Calculated properties

[HISS] orthorhombic vanadium silicide (V5Si) in Cmmm: volume per atom = 12.7 A^3/atom
[BEEF-vdW] rhombohedral FrBe2BO3F2 in R32, +1% isotropic strain within the (0001) plane: volume per atom = 15.0 A^3/atom